Computed values

r²SCAN+rVV10 run on a-Al2O3, one Ne atom, energetically preferred site in one glass model, centered 2.49 Å from the nearest atom of the unperturbed network, closest approach Ne–Al at 2.62 Å, guest at rest (remark: a learned potential made the glass) finished: Ne Bader charge = -0.05 e, max. atomic displ. (host atoms) = 0.14 angstrom, strain energy stored in the glass = 0.03 eV
r²SCAN+rVV10 run on CH2-bridged OSG (SiCOH) with CH2 at 25% of the bridging sites (modeled as Si32C16O48H32), one Ne atom, transition-state structure in one cell's limiting constriction, whose centre lies 1.85 Å from the nearest atom of the undistorted network, shortest contact 2.07 Å from guest Ne to host H (remark: the glass is a bond-switching model) finished: Ne Bader charge = -0.02 e, max. atomic displ. (host atoms) = 0.33 angstrom, strain energy stored in the glass = 0.04 eV
r²SCAN+rVV10 run on porous organosilicate glass (SiCOH) with a CH3:Si ratio of 2:3 (Si27C18O45H54 model), one Ne atom, energetically preferred site in one glass model, centered 2.82 Å from the nearest atom of the unperturbed network, closest approach Ne–H at 2.83 Å, guest at rest (remark: the glass is a bond-switching model) finished: Ne Bader charge = -0.02 e, max. atomic displ. (host atoms) = 0.06 angstrom, strain energy stored in the glass = 0.00 eV
r²SCAN+rVV10 run on a-SiO2 with a low mass density, one Ne atom, saddle-point configuration at one amorphous cell's Si9O9 ring bottleneck, nearest atom 2.68 Å from the center in the gas-free matrix, minimum penetrant–matrix distance Ne–O 2.74 Å (remark: the glass is a bond-switching model) finished: Ne Bader charge = -0.01 e, max. atomic displ. (host atoms) = 0.05 angstrom, strain energy stored in the glass = 0.00 eV
r²SCAN+rVV10 run on FSG dielectric (SiOF) with [F] = 7 at.% (Si36F8O68), one Ne atom, energetically preferred site in one glass model, centered 3.03 Å from the nearest atom of the unperturbed network, closest approach Ne–F at 3.03 Å, guest at rest (remark: the glass is a bond-switching model) finished: Ne Bader charge = -0.01 e, max. atomic displ. (host atoms) = 0.01 angstrom, strain energy stored in the glass = 0.00 eV
r²SCAN+rVV10 run on a-ZrO2, one Ne atom, energetically preferred site in one glass model, centered 2.28 Å from the nearest atom of the unperturbed network, closest approach Ne–O at 2.48 Å, guest at rest (remark: a learned potential made the glass) finished: Ne Bader charge = -0.05 e, max. atomic displ. (host atoms) = 0.30 angstrom, strain energy stored in the glass = 0.12 eV
r²SCAN+rVV10 run on OSG network (SiCOH) of composition Si22C22O33H66 with as many CH3 groups as silicon atoms, one Ne atom, energetically preferred site in one glass model, centered 2.48 Å from the nearest atom of the unperturbed network, closest approach Ne–H at 2.69 Å, guest at rest (remark: the glass is a bond-switching model) finished: Ne Bader charge = -0.02 e, max. atomic displ. (host atoms) = 1.74 angstrom, strain energy stored in the glass = 0.00 eV
r²SCAN+rVV10 run on amorphous SiO2 with one OH group to six Si (modelled as Si36O75H6), one Ne atom, at one cell's bottleneck, in a ring of 12 Si and 12 O atoms, centred 2.45 Å from the nearest atom of the undisturbed glass, closest contact Ne to O 2.58 Å, at the transition state (remark: the glass is a bond-switching model) finished: Ne Bader charge = -0.02 e, max. atomic displ. (host atoms) = 0.13 angstrom, strain energy stored in the glass = 0.03 eV